Simulation summary

At the r2SCAN+rVV10 level, EtSH adsorbed on a free monolayer of MoSe2 (coverage 0.66 per nm², intact) shows a smallest interatomic distance between non-bonded adsorbate H and surface Se atoms of 2.98 angstrom. At the r2SCAN+rVV10 level, Al0.75Sc0.25N:Zr with compensating cation vacancies, layered hexagonal with the layers fixed flat, cation-site fractions 6.25% Zr and 2.08% vacant (clamped to the wurtzite phase's (0001) plane at -3% biaxial strain, one quasi-random Al32Sc12Zr3N48 cell) shows an effective CN of N of 3.1 and a d_mean(N), bond length of 1.843 angstrom. At the RPBE on rescaled r2SCAN geometries level, interstitial O in CoSi2 (Fm-3m) (most stable site, O taken from O2 gas) (remark: not checked against measurements) shows a heat of solution without zero-point correction of -0.58 eV and a solution energy including r2SCAN zero-point energy of -0.55 eV. At the ωB97M-V//r2SCAN+rVV10 level, the ligand transfer F* + Al(CH3)3 → CH3* + AlF(CH3)2, which hands CH3 to a top Al atom (originally bonded to 2 O and 2 F; already with 1 CH3 in place of as many F) on fluorinated α-Al2O3(0001), with 10.2 F per nm² (1.37 nm² cell) (remark: r2SCAN+rVV10 missed its lab check on barriers; a higher saddle may lie on the way; a lower path may exist; a more strongly bound state lies off this path; the ligand ends on another atom; the saddle may be that of another motion; the starting surface has a lower form) shows a largest cumulative energy rise from any state to a later one on the reaction and desorption pathway of 0.92 eV. At the r²SCAN level, an Al–Al defect pair (AlLa–AlLa) in hexagonal La2O3 (charge 0, Ci but nearly C2h symmetry) shows a mean Al–O bond length over 3 bonds for the other of the two Al atoms in the defect of 1.783 angstrom, a mean separation of one of the defect's two aluminum atoms from 3 neighbouring oxygen atoms of 1.783 angstrom and a total spin magnetic moment of 0 μB. At the PBE0-D3(BJ)//ωB97X-D3(BJ) level, the gas-phase oxidative addition RhCp + H2S → RhHCp(SH) (remark: the same calculation in ωB97M-V missed its lab check on transition metals' reaction enthalpies) shows a H(products) − H(reactants) at 298 K of -200.5 kJ/mol. At the r2SCAN+rVV10 level, the short-circuited TiN(111)/Pca2_1-HfO2(001)/TiN(111) heterostructure with each electrode terminated by its Ti plane (8 cation planes thick, rock-salt TiN strained to fit the film, abrupt single-domain model, polarization counted from cubic fluorite, with 1/2 O added and 1/2 H added for each outermost cation at its top interface) (remark: not checked against measurements) shows an interface-averaged electron Schottky barrier in the up-polarized state minus that in the down-polarized state of -0.06 eV, an energy of the up-polarized state relative to the down-polarized state of -0.31 J m-2 and a VTE at which both polarities are equally favorable in energy (first-order estimate) of 0.28 V. According to r2SCAN+rVV10, the reaction SiH3* + H* → SiH2* + H2(g) (elimination from an adsorbed fragment; the group's H leaves with the other site's H) at the two atoms of one dimer (Si-SiH3 and Si-H) on otherwise H-terminated 3C-SiC(001)-(2×1) surface (1.52 nm² cell) (remark: not checked against measurements; the path's product lies well above the lowest) has a reverse barrier from the adsorbed products of 0.16 eV. According to r2SCAN+rVV10, the etch step (*N)3Si(OH) + H2O(g) + H2O(g) → (*N)2Si(OH)2 + *NH + H2O(g) (H2O breaking the Si-N back bond, with a second H2O as the proton's relay) on amorphous Si3N4 with 4.3 NH2 and 4.3 NH per nm² (at the Si that starts bonded to O at 1.65, N at 1.74, N at 1.75 and N at 1.77 Å, whose 1.75 Å bond breaks, 1.16 nm² cell) (remark: its edge-sharing tetrahedra may be unusually reactive; one patch of a glass that a learned potential made; one site of one small amorphous model; the surface is metastable, as it has a lower form) has a length of the newly formed Si–O bond in the product of 1.64 angstrom and a length of the newly formed N–H bond in the product of 1.02 angstrom. At the r²SCAN level, cubic SrTiO3 (Pm-3m) with Sb on 3.7% of the Ti sites (6.2×10²⁰ cm⁻³) (periodic array of neutral dopants, at the undoped r2SCAN lattice, no spin-orbit coupling) (remark: not checked against measurements; forms that distort the whole host were lower) shows a Fermi energy EF above the conduction-band minimum (CBM) of 0.108 eV. According to HSE06, Ge substituting for Ga near the a-Al2O3/a-InGa3Zn2O8 interface (0.6 Å into the amorphous InGa3Zn2O8 from interface 1, at a site bonded to 4 O) (remark: one site in one model; shallow levels aren't counted) has a charge state stable throughout the band gap of amorphous InGa3Zn2O8 of 1 e. According to DD-r2SCAN, an In–H defect pair (In_Hf–H_i) in monoclinic HfO2 (P2_1/c, No. 14) (net spin 1 μB at charge -1 and 0 μB at charge -2, in a metastable form at charge -1) (remark: one charge is never the lowest (negative U); the pair isn't bound at some charges; such values missed their lab check) has an emission FWHM at 0 K for electron capture in charge state -1 of 0.66 eV. At the HSE06 ΔSCF on r2SCAN+rVV10 geometries level, a surface O atom (bonded to H and Ta, and to Al of the adsorbate; 0.8 Å below the adsorbate-free surface's top heavy atom; one of 2 alike) beside the adsorbed product of the step O-H* + AlCl3 → O-AlCl2* + HCl on a-Ta2O5 with OH coverage of 4.7 nm⁻² (coverage 0.79 per nm²) (remark: its lab check passed, but had no case like this; one small patch, and a learned potential made the glass; the surface is metastable, as it has a lower form; the product may have lower forms) shows a binding energy Eb of the oxygen 1s level with respect to the vacuum level of the surface without adsorbates (calibrated to one measured line) of 536.93 eV and a ΔEB(O 1s) relative to the substrate line of 1.61 eV. At the HISS level, a complex of one oxygen vacancy and 2 hydrogen atoms near the interface of SiO2 on the polar surfaces of Al0.25Ga0.75N (1.0 Å into the amorphous SiO2 from interface 1, the metal face, (0001), of Al0.25Ga0.75N against SiO2) (remark: one site in one model; the same calculation in HSE06 missed its lab check) shows an ε(+2/0) − E_VBM, Al0.25Ga0.75N of 2.51 eV. At the LAK with a full core hole on r2SCAN geometries level, an O atom (neighbours Ga at 1.86 Å (which has 4 O), Ga at 1.89 Å (5 O), Ga at 1.92 Å (4 O)) in glassy Ga2O3 (defect-free, quenched sample 7, 1 eV broadening, energy scale calibrated to ZnO's measured peak) (remark: not checked against measurements; a learned potential made the glass) shows a σ_peak (O K-edge absorption, 1st of 2 peaks) of 1.20 Mb and a σ_abs at O K-edge peak 2 of 2 of 0.58 Mb. At the HSE06 level, a Hf–vacancy defect pair (HfY–VO) in cubic Y2O3 (Ia-3, No. 206) (charge 0, spin 1/2, on the Y site with 6 O at a mean 2.28 Å, about C1 symmetry, nucleus: O with 4 Y at 2.23 to 2.26 Å, 2.24 Å from the atom with the most spin) shows an atomic p spin population ρp (PAW sphere) of 0.009 electrons.